| Formula | Symmetry | Functional | Theoretical bandgap [eV] | lab value |
|---|---|---|---|---|
| MoTe<sub>2</sub> | No. 187 | GW (G₀W₀@r2SCAN) | 1.35 | MoTe2 (2H, P63/mmc): band gap 1.0 eV (indirect, bulk) |